crystal & symmetry & system & functional & calculated band gap [eV] \\
\hline
ordered Hf0.5Zr0.5Se2 & I-4m2 & (100) slab, 5.3 Å thick & HSE06 & 1.60 \\